Compound & System & Theory & Remark & Infrared intensity per cell for polarization perpendicular to the surface [km/mol] \\
\hline
OH-terminated α-cristobalite SiO₂(101) with 4.9 single Si-OH groups per nm² & band of the Si-O stretch of O bonded to Hf and Si (mixed with the bend of OH bonded to Hf and Si; Hf-O stretch of O bonded to Hf and Si; one mode per cell) at the reacting site before the step O-HfCl(OH)2* + H2O → O-Hf(OH)3* + HCl (earlier: HfCl4 binds at O-H and loses Cl as HCl, then H2O replaces the grafted group's Cl with OH, releasing HCl (twice)), 1.6 nm² surface cell & rev-vdW-DF2 & not checked against measurements & 370 \\
amorphous InGaZnO4 with 6.9 OH per nm² & band of the Ga-O stretch of O bonded to three Ga and Zn (mixed with the Zn-O stretch of O bonded to three Ga and Zn; one mode per cell) at the reacting site before the step O-GaMe2* + H2O → O-GaMe(OH)* + CH4 (earlier: GaMe3 binds at O-H and loses Me as CH4), 1.2 nm² cell & r2SCAN+rVV10 & not checked against measurements; one small patch, and a learned potential made the glass; less sure, as it couples to atoms that were held & 1.2 \\
β-Si₃N₄(0001) (NH₂: 6.0 nm⁻², NH: 6.0 nm⁻²) & band of the scissor of CH2 bonded to C and N (mixed with the antisymmetric deformation of CH3 bonded to C; the higher in wavenumber of 2 such; one mode per cell) at the reacting site before the step N-Hf(NH2)(NEtMe)2* + NH3 → N-Hf(NH2)2(NEtMe)* + HNEtMe (earlier: Hf(NEtMe)4 binds at N-H and loses NEtMe as HNEtMe, then NH3 replaces the grafted group's NEtMe with NH2, releasing HNEtMe), 1.5 nm² surface cell & r2SCAN+rVV10 & not checked against measurements & 0.4 \\
clean Si(001)-(2×1) surface & band of the rock of CH3 bonded to Si (mixed with the twist of SiH2 bonded to C and Ge; the higher in wavenumber of 2 such; one mode per cell) at the reacting site after the step SiH3CH3(g) → SiH2CH3* + H* (at neighbouring atoms of two dimers in one row (bare Si and bare Ge)), 2.4 nm² surface cell & r2SCAN+rVV10 & not checked against measurements; the product may have lower forms & 0.0 \\
bare (110)-oriented Mo & band of the rock of CH3 bonded to O (2 modes per cell) at the reacting site before the step OMe* + H* → MeOH (earlier: MeOH dissociates at a bond to H), 1.1 nm² surface cell & PBEsol & not checked against measurements & 0.2 \\